Simulation summary

formula	symmetry	theory	tuned share of exact exchange at short range [%]	spread of the Wannier function that it's tuned on [Å²]
FeSi-type RuSi	-	an optimally tuned hybrid (PBE-based)	4.8	3.82
Na2TeO3	P21/c	an optimally tuned hybrid (PBE-based)	28.0	0.95
ZnBeTe$_2$	P-4m2	an optimally tuned hybrid (PBE-based)	34.4	3.24
La$_2$O$_2$Te	P-3m1	an optimally tuned hybrid (PBE-based)	33.8	3.20